First-principles data

| Formula | System | Method | Remark | ¹¹⁵In quadrupole coupling C_Q (eQV_zz/h) [MHz] |
|---|---|---|---|---|
| amorphous InGaZnO4 of low density (4.75 g/cm³) | In atom (bonded to 6 O at 2.08 to 2.64 Å), defect-free, quenched sample 6 | HSE06 on r2SCAN geometries | such values missed their lab check, which had only other elements; a learned potential made the glass; the sign means little, as η is near 1 | -224 |